Compound & System & Theory & Remark & Result \\
\hline
tetragonal Hf$_{0.5}$Zr$_{0.5}$O$_2$ in P42/nmc with Y at 3.12% and Ga at 3.12% of the cation sites and O vacancies at 1.56% of the O sites for charge neutrality & 0 GPa, Hf$_{15}$Zr$_{15}$YGaO$_{63}$ quasirandom supercell, single configuration & HSE06 & not checked against measurements; the tetragonal cell is distorted, and is tetragonal only on average & calculated energy gap (counting any defect levels) 5.79 eV \\
the gas-phase reaction AlCl2F → AlClF + Cl & - & a collision-limit estimate on r2SCAN-D4//PBE0-D3(BJ) with Lindemann falloff & not checked against measurements & log10(k$_{max}$ / s⁻¹) at 300 °C in 100 Pa N$_2$, with k$_{max}$ an upper bound on the rate constant -29.5 \\
(101) surface of α-cristobalite SiO$_2$ with 4.9 Q³ silanols/nm² & band of the O-H stretch of weakly hydrogen-bonded OH bonded to Si (the lower in wavenumber of 2 such; one mode per cell) at the reacting site after the step O-H* + MoOCl4 → O-MoOCl3* + HCl, simulation cell of 1.6 nm² & rev-vdW-DF2 & not checked against measurements; the product may have lower forms & infrared intensity I$_⊥$ (per cell, field perpendicular to the surface plane) 130 km/mol \\
amorphous Al$_2$O$_3$ with 7.2 OH/nm² & MoO2Cl2 adsorbed on a full inhibitor layer of ethanol (bound by EtOH + OH* → C2H5O* + H2O; 5.4 per nm²), 1.11 nm² supercell, gas pressure 10 Pa & transition-state theory on HSE06-D3(BJ)//r2SCAN+rVV10 & not checked against measurements; one patch of a glass that a learned potential made; the slab has a lower form; with estimated vibrations & base-10 logarithm of the equilibrium fractional coverage of the intact adsorbate at 400 °C, without reactions -7.1 \\
otherwise clean Si(001)-(2×1) with one Ga substituent in the nearest equivalent top site unbonded to the site & reaction H* + H* → H2(g) (recombinative desorption) at neighbouring atoms of two dimers in one row (Si-H and Si-H), surface supercell of 2.36 nm² & rev-vdW-DF2//r2SCAN+rVV10 & r2SCAN+rVV10 missed its lab check on barriers; a bare dimer is flat rather than buckled in some state & E$_{act}$ 1.99 eV; E$_a$,rev (from adsorbed products) 0.03 eV \\
a-InGaZnO (In:Ga:Zn = 1:2:1) & In atom (bonded to 6 O; 3.78 Å from the defect) at interstitial H (charge -1; as a hydroxyl; nearest metals Ga at 2.3 Å, In at 2.4 Å, Ga at 2.6 Å, Zn at 2.6 Å and In at 2.6 Å) & HSE06 on r2SCAN geometries & such values missed their lab check, which had only other elements; a learned potential made the glass; metals trap two of the electrons, and in HSE06 such forms are almost never as stable as charge +1; includes a lasting rearrangement of the glass & indium-115 quadrupolar coupling C_Q 264 MHz \\
LaYO$_3$ in its perovskite form & Pnma symmetry, zero-stress reference cell, pseudo-cubic basis c ≥ b ≥ a, single domain, fixed-cell response at 0 K & PBEsol & not checked against measurements & ε$_r$ along c between E = −1 and +1 MV/cm 70.4; induced polarization along c at 1 MV/cm 6.14 μC/cm2; stored energy density ∫E dP from 0 to 1 MV/cm along c 3.22 J/cm³ \\
amorphous HfO$_2$ on an amorphous InGaZnO$_4$ substrate & O atom (bonded to 1 Zn at 1.96 Å and 2 Hf at 1.98 to 2.36 Å; 2.1 Å into the amorphous HfO2 from the interface) in a stack & r2SCAN ΔSCF on HSE06 geometries & atoms' shifts narrowly missed their lab check; one small model of the interface; the band offset between the layers probably has the wrong sign & O 1s chemical shift from the average binding energy in the bulk-like region of the amorphous InGaZnO$_4$ -1.01 eV \\
hydroxylated monoclinic HfO$_2$(-111) surface (2.3 terminal OH/nm², 2.3 bridging OH/nm²) & Si atom (in Cl3Si; bonded to 3 Cl, and to 2 O of the surface) of reacted SiCl4 (split into Cl3Si (on Hf and O) and Cl (on Hf)), at a coverage of 0.76/nm² & PBEsol ΔSCF on r2SCAN+rVV10 geometries & its lab check passed, but had no case like this; other products may be lower & Si 2p3/2 binding energy (referenced to the vacuum level of the adsorbate-free surface, calibrated to one measured line) 108.26 eV \\
Si(100)-(2×1):Cl with one Cl per dimer atom & reaction SiCl4 → SiCl3* + Cl* (opening one of the surface's Si-Si bonds), 1.18 nm² supercell, gas pressure 10 Pa & transition-state theory on r2SCAN+rVV10 & this method missed its lab check on sticking probabilities & activation energy of the reaction from the adsorbed state, from the local Arrhenius slope at 250 °C 3.85 eV; log10 of the forward prefactor in s⁻¹ at 250 °C, with the adsorbed state as the initial state 12.1; log10 of the rate constant from the adsorbed state in s⁻¹ at 250 °C -25.0; lg(k$_{rev}$/s⁻¹), T = 250 °C -3.0; log10 of forward reaction events per site per second at 250 °C, disregarding the reverse reaction -34.8 \\
gaseous SnF2(NH2) & name: amidodifluorotin & ωB97X-D3(BJ) & - & Hirshfeld partial charge on tin 0.65 e; Hirshfeld charge per F atom -0.30 e; Hirshfeld charge of the amido ligand -0.05 e; Hirshfeld spin density on Sn 0.57; Hirshfeld ρ$_s$ per F atom 0.07; Hirshfeld-integrated spin density on the amide (NH2) ligand 0.28 \\
SiMe3Cl adsorbed on β-Si3N4(0001) with 6.0 OH and 6.0 NH per nm² & undissociated, 0.67 molecules/nm² & r2SCAN+rVV10 & the surface is metastable, as it has a lower form & E$_{def}$(surface) 0.14 eV; adsorbate strain energy (distortion/interaction analysis) 0.02 eV; adsorbate-surface interaction energy relative to the deformed fragments -0.62 eV; E$_c$^nl contribution to E$_{ads}$ -0.29 eV \\
interstitial O in amorphous In-Ga-Zn oxide (In:Ga:Zn = 4:1:1) & Fermi level at the conduction band minimum, against ½O2 & DD-PBE0 & a learned potential made the glass; not checked against measurements, and a related check on crystals missed & standard deviation of the defect formation energy across sites (q = 0) 0.27 eV; standard deviation of the defect formation energy across sites (q = -2) 0.39 eV \\
gaseous Mo(iPrCp)H2 & name: dihydrido(isopropylcyclopentadienyl)molybdenum & binary-encounter-Bethe (BEB) theory on Hartree-Fock orbitals with an ωB97M-V threshold & not checked against measurements; Hartree-Fock's electronic state may differ from DFT's & peak total electron-impact ionisation cross-section 23.7 Å²; electron energy at the ionization cross section maximum 73 eV \\
MgO & F interstitial (F$_{\mathrm{i}}$) & DD-RSH-CAM & the guest may have taken a host atom's site & nearest-neighbour distance d$_{NN}$ of F (neighbour: Mg), charge +1 2.09 Å \\
a-InGaZnO (In:Ga:Zn = 5:1:6) & O atom (bonded to 2 In and 1 Ga at 1.86 to 2.22 Å), undefected host, quenched structure no. 1 & r²SCAN & such values missed their lab check; a learned potential made the glass & ¹⁷O quadrupole coupling constant (C_Q) 3.64 MHz; quadrupolar asymmetry parameter η$_Q$ 0.32 \\
first transition state in the aqueous oxidation of the Si-H bond of Si(SiH3)2(OH)-H (a cluster model of silicon) by H2O2 & 3 further explicit waters, etchant at 1 mol/L, multistep oxidation; at this point: Si-O forms and 3 H transfers & ωB97M-V/SMD//B3LYP-D4 & - & Wiberg bond order (WBO) of the silicon–hydrogen bond to the leaving group 0.75; IAO-derived charge of the silicon center 0.77 e; IAO charge on the leaving H -0.28 e; Wiberg bond index of the forming Si–O bond 0.40 \\
a-InGaZnO (In:Ga:Zn = 2:1:1) & O atom (bonded to 3 In and 1 Zn; 2.79 Å from the defect) at interstitial H (charge -1; as H on metal; nearest metals In at 1.8 Å, Zn at 1.9 Å, Zn at 1.9 Å, Zn at 2.3 Å and Ga at 3.2 Å) & LAK on r2SCAN geometries & such values missed their lab check; a learned potential made the glass; usually not the lowest form at this charge & ¹⁷O quadrupole coupling constant (C_Q) 3.49 MHz \\
electron-attachment-induced cleavage of vapor-phase HfFCl$_3$ into neutral HfFCl$_2$ and the atomic chlorine anion & - & PBE0-D3(BJ)//ωB97X-D3(BJ) & not checked against measurements & thermodynamic threshold energy at 0 K 1.67 eV \\
freestanding (100)-oriented HfO$_2$ thin film 6 cation layers thick, cut from the ferroelectric orthorhombic Pca2_1 phase & polar axis c, 1×2 cell, bare, doped with 1 Al for Hf and 1 interstitial H per 51 Å² cell, dopants in the outermost cation layer & one-shot HSE06 on r2SCAN+rVV10 orbitals and geometries & not checked against measurements; the doped film is only metastable & ΔE$_{sol}$(Al) (corundum + H$_2$O in, monoclinic HfO$_2$ out) -1.141 eV per Al \\
polar o-Hf$_{0.5}$Zr$_{0.5}$O$_2$ co-doped with cation-site Y (6.25%) and anion-site F (3.12%) & 0 GPa, Hf$_{15}$Zr$_{15}$Y$_2$O$_{62}$F$_2$ quasirandom supercell, single configuration & r2SCAN+rVV10 & - & Z*(Y), mean 3.97 e; Z*(Hf), mean 5.22 e; Z*(Zr), mean 5.29 e; Z*(O), mean -2.62 e; Z*(F), mean -1.56 e \\
amorphous InGaZnO4 of low density (4.75 g/cm³) & In atom (bonded to 5 O; 4.00 Å from the defect) at interstitial H (charge -1; as a hydroxyl; nearest metals Zn at 2.4 Å, In at 2.6 Å, In at 2.6 Å, In at 2.9 Å and Zn at 3.2 Å) & r²SCAN & such values missed their lab check, which had only other elements; a learned potential made the glass; it may ionize in a larger cell; metals trap two of the electrons, and in HSE06 such forms are almost never as stable as charge +1 & indium-115 quadrupolar coupling C_Q 151 MHz; quadrupolar asymmetry parameter η$_Q$ 0.53 \\
Hf$_{0.25}$Zr$_{0.75}$O$_2$ in the monoclinic P21/c structure with 4.69% O-site vacancies, uncompensated & 0 GPa, Zr$_{24}$Hf$_8$O$_{61}$ quasirandom supercell, single configuration & r2SCAN+rVV10 & - & Q$_{Bader}$(Hf), mean 2.72 e; Q$_{Bader}$(Zr), mean 2.53 e; Q$_{Bader}$(O), mean -1.35 e \\
adsorbate-free W (110) facet & C atom (bonded to 3 H and O) of intact adsorbed SiMe3(OMe), at a coverage of 0.88/nm² & PBEsol ΔSCF on r2SCAN+rVV10 geometries & not checked against measurements & core-level C 1s binding-energy shift (relative to C bonded to 3 H and O in gaseous SiMe3(OMe), after adding the adsorbate-free surface's work function) -0.87 eV \\